DFT results

| crystal | case | theory | remark | result |
|---|---|---|---|---|
| (2×1)-reconstructed Ge(100) surface with each dimer atom capped by a single H | etch step (*Ge)Ge(OH)3 + H2O(g) + NH3(g) → *GeH + Ge(OH)4(g) + NH3(g) (H2O breaking the last Ge-Ge back bond, with NH3 as the proton's relay; once the site has reacted with 2 H2O), A_cell = 1.28 nm² | r²SCAN+rVV10 | may include the relief of strain in an etched pit | change in the cell's outward dipole (after the step, with any gaseous product gone, from the surface before the step) -0.03 e Å |
| amorphous SiO2 with 4.1 OH per nm² | reaction O-H* + O-Pd(acac)* → (O)2Pd* + Hacac (later ligand exchange; following O-H* + Pd(acac)2 → O-Pd(acac)* + Hacac; the grafted Pd is bonded to one O and one OH of the surface), 1.45 nm² cell | r²SCAN+rVV10 | one patch of a glass that a learned potential made | change in the cell's outward dipole (at the transition state, from the surface before the step) 0.14 e Å |
| clean GaP(110) | reaction NH3(g) → NH2* + H* (dissociative adsorption; NH2 goes to the Ga atom and H to the P atom) at two bonded surface atoms (bare Ga and bare P), 1.25 nm² cell | r²SCAN+rVV10 | - | change in the cell's outward dipole (at the transition state, from the surface before the step) 0.19 e Å; change in the cell's outward dipole (with the products adsorbed, from the surface before the step) -0.01 e Å |
| a-Si2N2O (1.7 NH2 nm⁻², 3.4 OH nm⁻², 3.4 NH nm⁻²) | etch step (*N)(*O)2Si(OH) + H2O(g) → (*N)(*O)Si(OH)2 + *OH (H2O breaking the Si-O back bond, with a neighbouring group of the surface as the proton's relay), Si center with bond distances of 1.62, 1.63 and 1.63 Å to O and 1.71 Å to N before reaction, 1.63 Å bond cleaved, 1.18 nm² simulation cell | r²SCAN+rVV10 | its edge-sharing tetrahedra may be unusually reactive; one patch of a glass that a learned potential made; one site of one small amorphous model; the surface is metastable, as it has a lower form | change in the cell's outward dipole (with the products adsorbed, from the surface before the step) 0.18 e Å |
| Si(110) slab with the remaining surface sites capped by H atoms | reaction Ge2H5* + H* → GeH2* + GeH4(g) (elimination from an adsorbed fragment; the group's GeH3 leaves with the other site's H, and its Ge atom bonds to that site) at two bonded surface atoms (Ge-Ge2H5 and Ge-H), A_cell = 1.25 nm² | r²SCAN+rVV10 | - | change in the cell's outward dipole (after the step, with any gaseous product gone, from the surface before the step) 0.07 e Å |
| β-Si3N4(0001) with 6.0 NH2 and 6.0 NH per nm² | etch step (*N)2(*NH)Si(CF3) + HF(g) → (*N)2SiF(CF3) + *NH2 (HF breaking the Si-N back bond (to *NH)), 1.50 nm² cell | r²SCAN+rVV10 | the path runs on past a lower adduct | change in the cell's outward dipole (with the products adsorbed, from the surface before the step) -0.12 e Å |
| F-Si(110) surface with each top Si atom singly terminated | etch step H(g) → H (on the site's own Si), with the surface's Si-Si parted (the first reaction of H• near the Si-Si back bond of (*Si)(*SiF)SiF2; once the site has reacted with 1 F2), A_cell = 1.25 nm² | r²SCAN+rVV10 | - | change in the cell's outward dipole (with the products adsorbed, from the surface before the step) 0.09 e Å |
| hydroxylated α-Al2O3(0001) (15.3 bridging OH nm⁻²) | reaction O-AlMeCl* + N2O → O-AlCl(OMe)* + N2 (oxidant's insertion; following O-H* + AlMe2Cl → O-AlMeCl* + CH4; the grafted Al is bonded to one O and two OH of the surface), A_cell = 1.37 nm² | r²SCAN+rVV10 | - | change in the cell's outward dipole (after the step, with any gaseous product gone, from the surface before the step) 0.15 e Å |